DFT results

α-GaPO₄, under biaxial strain of +1.2% in the (0001) plane / LDA (remark: doubtful) / hole conductivity effective mass (directional harmonic mean): 7.761 m₀
trigonal KAgBr₂ (No. 164) / PBE / hole conductivity effective mass (directional harmonic mean): 1.169 m₀ / C11: 32.51 GPa / C12: 19.37 GPa / C13: 16.06 GPa / C33: 41.56 GPa
h-BN (P63/mmc), -1.5% biaxial strain in the (0001) plane / r2SCAN (remark: doubtful) / hole conductivity effective mass (directional harmonic mean): 1.221 m₀
GeZrO4 (P21/m) / PBE (remark: doubtful) / hole conductivity effective mass (directional harmonic mean): 2.939 m₀
tetragonal ordered Sn₀.₅Ge₀.₅O₂ (No. 82), in the unit cell of SnSiO₄ / revPBE (remark: doubtful) / hole conductivity effective mass (directional harmonic mean): 5.385 m₀
tetragonal PbSi₉ (No. 82) / r2SCAN / hole conductivity effective mass (directional harmonic mean): 0.209 m₀
wurtzite AlN (P63mc), -2% uniaxial strain along [0001] / GLLB-SC / hole conductivity effective mass (directional harmonic mean): 0.723 m₀
tetragonal InHF₂ (No. 123), in the unit cell of ScHF₂ / r2SCAN / hole conductivity effective mass (directional harmonic mean): 0.602 m₀
Sn2S3Se (P3m1) / PBE+D3(BJ) / hole conductivity effective mass (directional harmonic mean): 0.562 m₀
Cu3TeS3Cl (R3m), -2.4% biaxial strain in the (10-10) plane / PW91 (remark: doubtful) / hole conductivity effective mass (directional harmonic mean): 0.981 m₀
monoclinic Li₂AsPS₆ (No. 8), under biaxial strain of +1% in the (100) plane / PBE (remark: doubtful) / hole conductivity effective mass (directional harmonic mean): 1.162 m₀
orthorhombic ordered Ga₀.₂Al₀.₈P₀.₆As₀.₄ (No. 44) / PBE / hole conductivity effective mass (directional harmonic mean): 0.398 m₀
trigonal CsTlTiF₆ (No. 156), [112̄0] axis strained uniaxially by -2% / PBEsol (remark: doubtful) / hole conductivity effective mass (directional harmonic mean): 2.587 m₀
orthorhombic ordered Hf₀.₇₅Zr₀.₂₅O₂ (No. 25) / r2SCAN+rVV10 (remark: doubtful) / hole conductivity effective mass (directional harmonic mean): 1.290 m₀
rhombohedral LiBiO₃ (No. 167), in the unit cell of LiNbO₃ / PBEsol (remark: doubtful: two programs disagree under PBEsol) / hole conductivity effective mass (directional harmonic mean): 2.189 m₀
theta-Al₂O₃ / mBJ / hole conductivity effective mass (directional harmonic mean): 4.029 m₀